First-principles data

GaAlN2 in P3m1 (-2.4% biaxial strain in the (0001) plane) was studied in PBEsol, where its reciprocal of the direction-averaged inverse hole effective mass equals 0.584 m_e, its Voigt–Reuss–Hill shear modulus equals 113.0 GPa, its VRH Young's modulus equals 290.6 GPa, its C$_{11}$ equals 402.5 GPa and its C$_{12}$ equals 169.4 GPa.
In the lab, unstrained CdS (P63mc) shows a hole mass of 0.8 m_e (density-of-states). Within LDA, zinc-blende CdS ((111)-plane biaxial strain: -1.5%) is found to have a reciprocal of the direction-averaged inverse hole effective mass of 0.284 m_e, an E(ε) − E(0) of 3.640 meV/atom and an average in-plane stress (tensile positive) of -1.633 GPa.
CaAl$_{2}$S$_{4}$ in I$\bar{4}$ was studied in PW91 (remark: doubtful), where its reciprocal of the direction-averaged inverse hole effective mass equals 1.374 m_e.
AlN (+3% axial strain in the [1$\bar{1}$00] direction) was studied in LDA, where its reciprocal of the direction-averaged inverse hole effective mass equals 0.666 m_e.
In experiments on CdTe (F-43m) at ambient pressure, the shear modulus is 14 GPa (polycrystal, 298 K), the C11 is 53.3 GPa (single crystal, 293 K, ultrasonic) and the C12 is 36.8 GPa (298 K). In experiments on CdTe (zincblende, F-43m) at ambient pressure, the hole mass is 0.66 m_e (77 K) and the Young's modulus is 37 GPa. Within PBEsol, CdTe (under 4.5 GPa pressure) is found to have a reciprocal of the direction-averaged inverse hole effective mass of 0.161 m_e, a Voigt–Reuss–Hill shear modulus of 11.90 GPa, a VRH Young's modulus of 33.55 GPa, a C$_{11}$ of 71.08 GPa and a C$_{12}$ of 57.85 GPa.
T2-MgAl$_{2}$C$_{2}$ (-1% axial strain in the [11$\bar{2}$0] direction) was studied in PBEsol+D3(BJ) (remark: doubtful), where its reciprocal of the direction-averaged inverse hole effective mass equals 0.607 m_e.
NaNGeO in R3m was studied in PBE, where its reciprocal of the direction-averaged inverse hole effective mass equals 1.449 m_e.
Within PBEsol, Ba3SrCl8 in Pm-3m is found to have a reciprocal of the direction-averaged inverse hole effective mass of 1.111 m_e, a Voigt–Reuss–Hill shear modulus of 13.42 GPa, a VRH Young's modulus of 35.65 GPa, a maximum zone-centre phonon frequency ω$_{max}$ of the modelled cell of 196.7 cm-1, a formation energy referenced to the Fm$\bar{3}$m phases of SrCl$_{2}$ and BaCl$_{2}$ of 4.812 meV/atom and a Poisson's ratio (Voigt–Reuss–Hill average) of 0.329.
Within r2SCAN+rVV10, InBPSb in R3m is found to have a reciprocal of the direction-averaged inverse hole effective mass of 0.163 m_e, a Voigt–Reuss–Hill shear modulus of 48.85 GPa, a VRH Young's modulus of 121.7 GPa, a C$_{11}$ of 148.3 GPa and a C$_{12}$ of 41.94 GPa.
When unstrained ZnTe (zincblende, F-43m) is measured, the hole mass is 0.6 m_e. ZnTe (uniaxially strained by +3% along [111], zero transverse strain) was studied in PBEsol, where its reciprocal of the direction-averaged inverse hole effective mass equals 0.178 m_e and its E(ε) − E(0) equals 5.622 meV/atom.
Experimentally, unstrained GaP (F-43m) has a hole mass of 0.67 m_e (300 K). GaP (biaxially strained by -2.25% in the (001) plane, cell otherwise fixed) was studied in PBE+D3(BJ), where its reciprocal of the direction-averaged inverse hole effective mass equals 0.227 m_e.
tetragonal GeS$_{2}$ in I$\bar{4}$2d was studied in rSCAN (remark: doubtful), where its reciprocal of the direction-averaged inverse hole effective mass equals 0.632 m_e.
Within LDA, ZnGeN$_{2}$ in R$\bar{3}$m is found to have a reciprocal of the direction-averaged inverse hole effective mass of 0.627 m_e.
Na3As-type Li$_{3}$P ((11$\bar{2}$0)-plane biaxial strain: -1%) was studied in PBEsol, where its reciprocal of the direction-averaged inverse hole effective mass equals 0.634 m_e, its Voigt–Reuss–Hill shear modulus equals 37.25 GPa, its VRH Young's modulus equals 87.17 GPa, its E(ε) − E(0) equals 1.154 meV/atom and its average in-plane stress (tensile positive) equals -1.116 GPa.
GaBP$_{2}$ in R3m was studied in PBE, where its reciprocal of the direction-averaged inverse hole effective mass equals 0.265 m_e.
Within r2SCAN, RbN3 in P4/mmm (at 12 GPa) (remark: doubtful) is found to have a reciprocal of the direction-averaged inverse hole effective mass of 1.511 m_e.
Within PBE, minrecordite (CaZnC$_{2}$O$_{6}$) is found to have a reciprocal of the direction-averaged inverse hole effective mass of 2.366 m_e.
GaBPSb in P3m1 was studied in PBEsol, where its reciprocal of the direction-averaged inverse hole effective mass equals 0.234 m_e, its Voigt–Reuss–Hill shear modulus equals 65.16 GPa, its VRH Young's modulus equals 158.0 GPa, its C$_{11}$ equals 192.6 GPa and its C$_{12}$ equals 48.84 GPa.
Within LDA, InAl$_{2}$P$_{2}$As in I$\bar{4}$m2 (with the lattice vectors of GaAl$_{2}$P$_{2}$As) is found to have a reciprocal of the direction-averaged inverse hole effective mass of 0.268 m_e.
CuAu-type In$_{0.5}$Ga$_{0.5}$P ((001)-plane biaxial strain: +2%) was studied in rSCAN, where its reciprocal of the direction-averaged inverse hole effective mass equals 0.200 m_e, its E(ε) − E(0) equals 6.699 meV/atom and its average in-plane stress (tensile positive) equals 2.235 GPa.
Li8SeS3 in Pm-3m was studied in PBEsol, where its reciprocal of the direction-averaged inverse hole effective mass equals 0.656 m_e, its Voigt–Reuss–Hill shear modulus equals 31.71 GPa, its VRH Young's modulus equals 75.45 GPa, its maximum zone-centre phonon frequency ω$_{max}$ of the modelled cell equals 504.7 cm-1, its formation energy referenced to the Fm$\bar{3}$m phases of Li$_{2}$S and Li$_{2}$Se equals 5.025 meV/atom and its Poisson's ratio (Voigt–Reuss–Hill average) equals 0.190.
Within TASK, Sr$_{2}$ZnN$_{2}$ in I4/mmm (remark: doubtful) is found to have a reciprocal of the direction-averaged inverse hole effective mass of 1.148 m_e.
Measurements on GaSb (F-43m) at ambient pressure find a hole mass of 0.06 m_e (smallest effective mass). Within MS2, GaSb (under 3 GPa pressure) is found to have a reciprocal of the direction-averaged inverse hole effective mass of 0.094 m_e.
Ga$_{3}$P$_{2}$Sb in I$\bar{4}$m2 was studied in PW91+SOC, where its reciprocal of the direction-averaged inverse hole effective mass equals 0.106 m_e.